Computed values

formula & space group & system & functional & remark & result \\
\hline
Ag2MnGeS4 & I-4 & neutral copper interstitial, calculated in a cell of 32 atoms & HSE06 & doubtful & net spin magnetic moment per cell 0.000 μ_B; maximum atom-resolved spin moment 4.417 μ_B \\
Sr3MgIn2 & P4/mmm & (110) face, t_film = 8.6 Å & N12 & - & electronic DOS in a window of about ±0.2 eV centered on the Fermi energy 1.046 states/eV per atom \\
W3MoS5Te3 & P3m1 & neutral sulfur monovacancy (site 1 of 5), calculated in a cell of 36 atoms & r2SCAN+rVV10 & doubtful & net spin magnetic moment per cell 0.211 μ_B; maximum atom-resolved spin moment 0.035 μ_B \\
YCuAl & P31m & lead substituting for aluminum, substitution level 1/9 & TM & doubtful: it includes the strain energy of another functional's geometry & ΔE_sub 0.25 eV \\
TlHfS2F & P2_1/m & - & HSE06 & - & separation of the closest pair of atoms 1.955 Å \\
Sn2GeSi & P-3m1 & (10-10) face, slab thickness 14.6 Å, H-passivated & LDA & - & electronic DOS in a window of about ±0.2 eV centered on the Fermi energy 0.054 states/eV per atom \\
Cu2HgSiS4 & Pmn2_1 & indium substituting for mercury, substitution level 1/4 & HSE06 & doubtful: it includes the strain energy of another functional's geometry & ΔE_sub 0.33 eV \\
Nb6C5N & P-31m & neutral nitrogen on the carbon site (site 3 of 3), supercell size: 36 atoms, reference: pure elements & optB88-vdW & doubtful: it includes the strain energy of another functional's geometry & energy of formation -1.78 eV \\
LaRhNiP2 & P4/nmm & - & r2SCAN+rVV10 & - & formation energy -1.17 eV atom⁻¹ \\
ScZrNi2 & Fm-3m & - & r2SCAN+rVV10 & - & electronic DOS in a window of about ±0.2 eV centered on the Fermi energy 0.804 states/eV per atom; average Fermi velocity 4.151 10⁵ m/s \\
TiCuGeSi & P4/nmm & (100) surface, 10.8 Å film & PET-OMat-S (machine-learned potential) & - & E_surf 1.71 J/m^2 \\
KLiS & P4/nmm & (100) face, t_film = 17.1 Å & LDA & - & conduction band minimum below the vacuum level 1.99 eV \\
V4Mo5 & I4/mmm & (110) face, t_film = 12.9 Å & vdW-DF-cx & - & theoretical Eg 0.00 eV \\
Ta2W3 & P4/mmm & (101) surface, 12.5 Å film & PBEsol & - & electronic DOS in a window of about ±0.2 eV centered on the Fermi energy 0.787 states/eV per atom \\
KBa3Nb4O12 & P4/mmm & C substituting for O (site 3 of 3), 1 in 24 & PBEsol & - & electronic DOS in a window of about ±0.4 eV centered on the Fermi energy 0.182 states/eV per atom \\
Ba5Bi3 & P6_3/mcm & cesium substituting for barium (14-fold site), substitution level 1/20 & r2SCAN+D3(BJ)-ATM & - & electronic DOS in a window of about ±0.4 eV centered on the Fermi energy 0.365 states/eV per atom \\
SnPtTe3S & P1 & - & rev-vdW-DF2 & - & mean S–neighbor distance (3 nearest neighbors) 2.556 Å \\
BiSbSeTe2 & Cm & two-dimensional structure, 2-layer-thick film & HISS & - & theoretical minimum direct band gap 0.972 eV; harmonic average of the effective mass of holes over crystal directions 0.597 m_0 \\
CaMg2Cu2 & I4/mmm & (100) face, t_film = 4.2 Å & r2SCAN+D3(BJ)-ATM & - & E_surf 1.00 J/m^2 \\
Pt2AuSn4 & - & slab model of the (0001) surface, thickness t ≈ 9 Å (ordered-cell indices), Ge substitution at the outermost Sn sites & PBEsol & - & average nearest-neighbor distance 2.675 Å; vertical height h between the lowest and highest atoms 6.690 Å; first-neighbor distance from a substitutional site to the film's host atoms 2.606 Å \\
quaternary Heusler MnRhCoSn & - & (110) face, t_film = 8.6 Å & PBEsol & - & theoretical Eg 0.00 eV \\
MoPt2 & Cmcm & - & r2SCAN+rVV10 & - & electronic DOS in a window of about ±0.4 eV centered on the Fermi energy 0.541 states/eV per atom \\
GaAl3N2As2 & Pm & zinc substituting for aluminum (site 1 of 3), substitution level 1/12 & r2SCAN & - & ΔE_sub 1.06 eV \\
GaNbO4 & Pnc2 & (010) surface, 9.3 Å film & LDA & - & ionisation energy 8.97 eV \\
GeO2 & C2/m & (001) surface, 10.6 Å film & AM05 & - & conduction band minimum below the vacuum level 5.54 eV \\
V3Cu & Cmmm & (010) face, t_film = 9.7 Å & HISS & - & WF 4.31 eV \\
Mg2ScPd3 & P4/mmm & neutral Pd-on-Mg antisite, 24-atom cell & r2SCAN & - & avg. 1NN radial relaxation around the defect (+ outward, − inward) -0.001 Å; max. displacement of host atoms 0.206 Å \\
TlZnCl3 & C2/m & - & HSE06 & - & a-axis lattice constant 12.54 Å; b-axis length 9.554 Å; unit cell dimension c 5.054 Å; ρ 4.127 g cm⁻³; average nearest-neighbor distance 2.457 Å; angle between the a and c axes of the conventional cell 91.04 degrees \\
TiV2Ir & Ama2 & (110) face, t_film = 7.8 Å & PBEsol & - & WF 4.14 eV \\
SrNiCuGa & R3m & barium substituting for strontium, substitution level 1/8 & r2SCAN & - & electronic DOS in a window of about ±0.4 eV centered on the Fermi energy 0.516 states/eV per atom \\
Y5RuIr4 & P4/mmm & (101) face, t_film = 13.3 Å & r2SCAN & - & E_surf 2.05 J/m^2 \\
indium vanadate-V & - & aluminum substituting for indium, substitution level 1/4 & r2SCANh & - & theoretical widest DOS gap near the Fermi level EF 2.802 eV; theoretical ε(lowest unoccupied) − ε(highest occupied) 2.802 eV \\